{"formula": "InGa2PBi2", "sg": "I-4m2", "case": "biaxial ε∥ = -1.5%, (001) plane", "xc": "DFT (PBEsol)", "V/N [Å³ per atom]": 28.8}